hydroxylated (-111) surface of monoclinic HfO2 with terminal and bridging OH coverages of 2.3 and 2.3 nm⁻², respectively, reaction [C6H6N]* + Hf(NMe2)4 → NMe2* + [C6H6N]Hf(NMe2)3 (Hf(NMe2)4 = tetrakis(dimethylamido)hafnium) at a full inhibitor layer of aniline (bound by aniline + OH* → C6H6N* + H2O; 4.6 per nm²), cell footprint 1.31 nm², gas pressure set to 10 Pa
functional: transition-state theory on optB88-vdW//r²SCAN+rVV10
remark: not checked against measurements; from a constrained structure, not a true saddle; with estimated vibrations
Arrhenius activation energy of the reaction from the adsorbed state (250 °C): 7.94 eV
log10 of the rate constant of the reaction from the adsorbed state in s⁻¹ (250 °C): -70.0
log10 of the reaction probability per collision (250 °C): -81.9